Simulation summary

Q: What does DFT-PBEsol give for BAl2As3 (P3m1)?
A: The theoretical bandgap energy is 0.38 eV.

Task: estimate the DFT-r2SCAN result for rutile TiO2 (P42/mnm).
Answer: direction-averaged hole mass m_h (harmonic mean) 2.545 m_e
As measured, TiO2 (anatase, I41/amd) has a hole mass of 0.8 m_e (298 K).

Task: estimate the DFT-PBE result for Sn2SSe3 (P-6m2) (on the lattice of W2SSe3).
Answer: theoretical bandgap energy 0.00 eV

Q: What does DFT-PBEsol give for ZrSi5N8 (Pm) (on the lattice of TiSi5N8)?
A: The theoretical bandgap energy is 2.82 eV.